Calculated properties

optB88-vdW run on Ga3PtPd2Zr3Li3 (Imm2, no. 44) (remark: doubtful: it includes the strain energy of another functional's geometry) finished: mixing energy relative to LiZrPtGa and LiZrPdGa in the F-43m structure = 0.216 meV atom⁻¹
r2SCAN meta-GGA run on CdMg2O3 (P-3m1, no. 164), (10-10) in-plane biaxial strain of -1.6% finished: energy relative to the unstrained structure = 6.083 meV atom⁻¹, mean in-plane normal stress in the tension-positive convention = -5.647 GPa